First-principles data

Compound; System; Method; Remark; Minimum bond distance r_min(Hf–O) [Å]; Largest bonded Hf–O distance [Å]; Hafnium–nitrogen bond distance to the adsorbate [Å]
hydroxylated monoclinic HfO2(-111), with 2.3 terminal OH and 2.3 bridging OH per nm²; "surface Hf atom (bonded to 6 O, and to N of the adsorbate; 1.5 Å below the adsorbate-free surface's top heavy atom) beside the adsorbed product of the step O-H* + O-Zr(C5H5)(NMe2)2* → (O)2Zr(C5H5)(NMe2)* + HNMe2 (earlier: ZrCp(NMe2)3 binds at O-H and loses NMe2 as HNMe2), coverage 0.76 per nm²"; r²SCAN+rVV10; the product may have lower forms; 2.10; 2.19; 2.32